Calculated properties

Li2PbYb (space group Fm-3m)
functional: r2SCAN+rVV10
crystal density: 7.96 g cm⁻³
cohesive energy (E_coh): 2.61 eV/atom
electronic density of states at the Fermi level N(E_F): 0.144 per eV per atom

AlCaPt (space group Pnma)
functional: PBE
crystal density: 7.16 g cm⁻³
formation energy ΔE_cp relative to the most competing phases: -23 meV/atom
cohesive energy (E_coh): 4.59 eV/atom
electronic density of states at the Fermi level N(E_F): 0.47 per eV per atom

AsCs2O5V (space group Pma2)
functional: r2SCAN
crystal density: 4.06 g cm⁻³
formation energy ΔE_cp relative to the most competing phases: 31 meV/atom
cohesive energy (E_coh): 4.69 eV/atom

anti-CdI2-type OTi2
functional: PBEsol
crystal density: 5.20 g cm⁻³
electronic density of states at the Fermi level N(E_F): 0.34 per eV per atom
lab value: density 5 g/cm³ (hexagonal, X-ray density)